DFT results

an O vacancy near the interface of amorphous Al2O3 on bixbyite In2O3(001), 0.0 Å into the bixbyite In2O3 from interface 1, total charge 0, reaction: the O vacancy + H2 → 2 H on its cations by DFT-HSE06 (remark: one path at one site in one model; not checked against measurements) → forward barrier height 0.89 eV, reverse reaction barrier 0.99 eV, energy change of the reaction (products minus reactants) -0.10 eV
•Si≡O3 defect near the interface of SiO2 on Si-strained Si0.75Ge0.25(001), 3.6 Å into the amorphous SiO2 from interface 2, total charge 0, reaction: Si• + HCl → Si-Cl + H by HISS (remark: one path at one site in one model; the released atom ends up bonded, not free; an end point may not be fully relaxed; not checked against measurements) → forward barrier height 0.44 eV, reverse reaction barrier 1.83 eV, energy change of the reaction (products minus reactants) -1.39 eV
V_O defect in the interface region of a-SiO2 on a-InGaZnO4, 5.9 Å into the amorphous SiO2 from interface 2, total charge 0, reaction: Si-Si + H2 → Si-H + H-Si by RPBE (remark: one path at one site in one model; may include a change elsewhere in the stack; not checked against measurements) → forward barrier height 2.62 eV, reverse reaction barrier 1.80 eV, energy change of the reaction (products minus reactants) 0.82 eV
V_O near the GeO2/Ge(001) interface, 1.9 Å into the amorphous GeO2 from interface 1, total charge 0, reaction: Ge-Ge + H2 → Ge-H + H-Ge by HISS (remark: one path at one site in one model; may include a change elsewhere in the stack; not checked against measurements) → forward barrier height 2.55 eV, reverse reaction barrier 2.20 eV, energy change of the reaction (products minus reactants) 0.35 eV
threefold-coordinated As with a dangling bond, bonded to one As, one Ga and one In, near the interface of Al2O3 on the As-terminated In0.5Ga0.5As(001) surface, 1.4 Å into the In0.5Ga0.5As from interface 2, the lower As-terminated (001) face of In0.5Ga0.5As against Al2O3, total charge +1, reaction: As-H + H in a bond of the channel → bare As + H2 by DFT-HSE06 (remark: one path at one site in one model; the bonds that change differ from those named; an end point may not be fully relaxed; more than one step, with one saddle converged; the reactants have a lower arrangement; not checked against measurements) → forward barrier height 1.74 eV
a C dangling bond (backed by three Si) near the interface of Al2O3 on 4H-SiC(0001), 1.0 Å into the 4H-SiC from interface 2, the C face, (000-1), of 4H-SiC against Al2O3, total charge +1, reaction: C-H → bare C + H in a nearby bond by HISS (remark: one path at one site in one model; the same calculation in HSE06 missed its lab check) → forward barrier height 2.81 eV
near-interface Si dangling-bond defect backed by one N and two C at nitrided SiO2 on 4H-SiC(11-20), 0.6 Å into the 4H-SiC from interface 2, total charge 0, reaction: Si-H + H2O → Si-OH + H2 by HISS (remark: one path at one site in one model; an end point may not be fully relaxed; not checked against measurements) → forward barrier height 0.73 eV, reverse reaction barrier 2.63 eV, energy change of the reaction (products minus reactants) -1.90 eV
Si(001)/Si4O5N2 interface, Si dangling bond (backed by three Si, a model of the Pb1 centre) near the interface, 1.0 Å into the Si from interface 2, total charge 0, reaction: Si• + H2 → Si-H + H by LC-ωPBE (remark: one path at one site in one model; the released atom ends up bonded, not free; the same calculation in HSE06 missed its lab check) → forward barrier height 1.13 eV, reverse reaction barrier 0.61 eV, energy change of the reaction (products minus reactants) 0.53 eV
O vacancy near the interface of an amorphous HfO2 layer on a MoS2 monolayer, 1.1 Å into the amorphous HfO2 from interface 1, total charge +1, reaction: H in the O vacancy → the vacancy + H on a nearby anion by r2SCAN+rVV10 (remark: one path at one site in one model; may include a change elsewhere in the stack; not checked against measurements) → forward barrier height 0.94 eV
near-interface Si dangling bond backed by three N, Si3N4 on the polar faces of Al0.25Ga0.75N, 1.0 Å into the amorphous Si3N4 from interface 2, the N face, (000-1), of Al0.25Ga0.75N against Si3N4, total charge 0, reaction: Si• + H2 → Si-H + H by LC-ωPBE (remark: one path at one site in one model; not checked against measurements) → forward barrier height 0.60 eV
SiO2 on Si(001) (model 3), Si dangling bond (backed by three Si, a centre of the Pb family) near the interface, 0.9 Å into the Si from interface 1, total charge 0, reaction: Si• + H2 → Si-H + H by RPBE (remark: one path at one site in one model; the released atom ends up bonded, not free; the same calculation in HSE06 missed its lab check) → forward barrier height 1.28 eV, reverse reaction barrier 0.78 eV, energy change of the reaction (products minus reactants) 0.50 eV
Si_2O≡Si dangling bond near the interface in Si(001)/SiO2/HfO2, 0.5 Å into the Si from interface 4, the lower (001) face of Si against SiO2, total charge -1, reaction: Si-H + H in a bond of the channel → bare Si + H2 by HISS (remark: one path at one site in one model; the bonds that change differ from those named; the same calculation in HSE06 missed its lab check) → forward barrier height 1.78 eV
Si dangling bond with mixed Ge/O/Si backbonding near the interface of a HfO2/SiO2 stack on Si0.75Ge0.25(001) pseudomorphic to Si, 0.6 Å into the Si0.75Ge0.25 from interface 1, the upper (001) face of Si0.75Ge0.25 against SiO2, total charge 0, reaction: among the atoms of Si-Cl + H2O, a step that breaks Si-Cl and O-H and forms Si-O, Hf-Cl and O-H by DFT-HSE06 (remark: one path at one site in one model; a more direct path may be much lower; not checked against measurements) → forward barrier height 1.91 eV, reverse reaction barrier 4.00 eV
N dangling bond (backed by two Si) near the interface of Si2N2O on Si(001), 0.9 Å into the amorphous Si2N2O from interface 1, total charge +1, reaction: among the atoms of N-H + H on an anion, a step that breaks Si-H, Si-Si, Si-H and N-H and forms Si-Si, Si-N and H-H by DFT-r2SCAN (remark: one path at one site in one model; a more direct path may be much lower; an end point may not be fully relaxed; more than one step, with one saddle converged; the path dips below its start; not checked against measurements) → forward barrier height 0.96 eV
•Si≡O3 defect near the interface of SiO2 on Si-strained Si0.5Ge0.5(001), 3.6 Å into the amorphous SiO2 from interface 2, total charge +1, reaction: Si-H + H on an anion → bare Si + H2 by DFT-HSE06 (remark: one path at one site in one model; this method missed its lab check) → forward barrier height 0.78 eV, reverse reaction barrier 0.34 eV, energy change of the reaction (products minus reactants) 0.45 eV
regular Al-O bond near the a-Al2O3/a-InGaZnO4 interface, 0.1 Å into the amorphous InGaZnO4 from interface 1, total charge 0, reaction: Al-O + H2 → Al-H + H-O by HISS (remark: one path at one site in one model; the bonds that change differ from those named; a doubtful saddle; no saddle lies above both ends; not checked against measurements) → forward barrier height 1.72 eV, reverse reaction barrier 0.00 eV
V_O defect in the interface region of a-Al2O3 on a-InGa3Zn2O8, 1.1 Å into the amorphous InGa3Zn2O8 from interface 1, total charge 0, reaction: the O vacancy + H2 → 2 H on its cations by DFT-HSE06 (remark: one path at one site in one model; not checked against measurements) → forward barrier height 0.69 eV, reverse reaction barrier 1.66 eV, energy change of the reaction (products minus reactants) -0.98 eV
near-interface Ga dangling bond backed by three N, Si3N4 on the polar faces of GaN, 0.6 Å into the GaN from interface 1, the Ga face, (0001), of GaN against Si3N4, total charge 0, reaction: Ga-H + H′2 → Ga-H′ + HH′ by HISS (remark: one path at one site in one model; the H2 is bound to the site; not checked against measurements) → forward barrier height 0.72 eV, reverse reaction barrier 0.10 eV, energy change of the reaction (products minus reactants) 0.62 eV
a Ga dangling bond (backed by two As and one O) near the interface of Al2O3 on Ga-terminated GaAs(001), 0.5 Å into the GaAs from interface 2, the lower cation-terminated (001) face of GaAs against Al2O3, total charge 0, reaction: Ga-H → bare Ga + H on a nearby anion by RPBE (remark: one path at one site in one model; not checked against measurements) → forward barrier height 1.37 eV, reverse reaction barrier 0.17 eV, energy change of the reaction (products minus reactants) 1.20 eV
near-interface Ga dangling bond backed by three N, SiO2 on the polar faces of Al0.25Ga0.75N, 0.6 Å into the Al0.25Ga0.75N from interface 1, the metal face, (0001), of Al0.25Ga0.75N against SiO2, total charge 0, reaction: Ga• + HCl → Ga-Cl + H by RPBE (remark: one path at one site in one model; the released atom ends up bonded, not free; an end point may not be fully relaxed; may include a change elsewhere in the stack; more than one step, with one saddle converged; the path dips below its start; not checked against measurements) → forward barrier height 0.68 eV
V_O defect in the interface region of a-HfO2 on a-In3GaZn2O8, 0.5 Å into the amorphous In3GaZn2O8 from interface 1, total charge +2, reaction: H in the O vacancy + H on a nearby anion → the vacancy + H2 by HISS (remark: one path at one site in one model; the reactants have a lower arrangement; not checked against measurements) → forward barrier height 0.98 eV, energy change of the reaction (products minus reactants) 0.80 eV
a Si dangling bond (backed by three Si) near the interface of HfO2 on Si(001), 0.6 Å into the Si from interface 1, the upper (001) face of Si against HfO2, total charge 0, reaction: among the atoms of Si• + HF, a step that breaks Si-Si, Hf-F and O-H and forms Si-F, Si-H and O-Hf by DFT-r2SCAN (remark: one path at one site in one model; a more direct path may be much lower; an end point may not be fully relaxed; more than one step, with one saddle converged; not checked against measurements) → forward barrier height 1.40 eV
normal O site near the interface of an amorphous HfO2 film on amorphous InGaZnO4, 1.8 Å into the amorphous HfO2 from interface 1, total charge +1, reaction: O-H → H on another O, sought towards the channel's middle by DFT-HSE06 (remark: one path at one site in one model; not checked against measurements) → forward barrier height 0.28 eV, reverse reaction barrier 0.53 eV, energy change of the reaction (products minus reactants) -0.25 eV
In dangling bond (back-bonded to two As and one O) near the HfO2/In-terminated InAs(001) interface, 0.3 Å into the InAs from interface 1, the upper cation-terminated (001) face of InAs against HfO2, total charge 0, reaction: In• + HF → In-F + H by r2SCAN+rVV10 (remark: one path at one site in one model; the released atom ends up bonded, not free; not checked against measurements) → forward barrier height 0.41 eV, reverse reaction barrier 0.79 eV, energy change of the reaction (products minus reactants) -0.38 eV